PBE0 run on monoclinic ZrO2 (P21/c), N on O's site next to Sr on Zr's site finished: binding energy (positive if they attract) (N_O(+4) + Sr_Zr(-1) → N_O–Sr_Zr(+3)) = 2.57 eV, binding energy (positive if they attract) (N_O(+4) + Sr_Zr(-2) → N_O–Sr_Zr(+2)) = 2.38 eV, binding energy (positive if they attract) (N_O(+1) + Sr_Zr(-2) → N_O–Sr_Zr(-1)) = 0.98 eV, binding energy (positive if they attract) (N_O(-1) + Sr_Zr(-2) → N_O–Sr_Zr(-3)) = -0.67 eV